DFT results

formula; system; functional; remark; O K-edge absorption threshold (taken at a cross-section of 0.25 Mb) [eV]; O K-edge absorption centroid position in the 528–548 eV window [eV]; O K-edge NEXAFS peak position (1st of 3) [eV]; absorption peak position E_peak at the O K edge (peak 2 of 3) [eV]; O K-edge absorption peak energy (3rd of 3 peaks) [eV]
amorphous InGaZnO4 (cooled at 270 K/ps); "O atom (neighbours Zn at 1.85 Å (which has 3 O), In at 2.03 Å (4 O), In at 2.22 Å (6 O); 3.19 Å from the defect) at an O vacancy (charge +2; the missing O was bonded to 2 In and 1 Zn; nearest metals Zn at 2.0 Å, In at 2.0 Å, In at 2.6 Å, Ga at 3.1 Å and Ga at 3.2 Å), 1 eV broadening, energy scale calibrated to ZnO's measured peak"; r²SCAN with half a core hole; "such values missed their lab check; a learned potential made the glass"; 530.83; 538.50; 533.9; 539.9; 543.7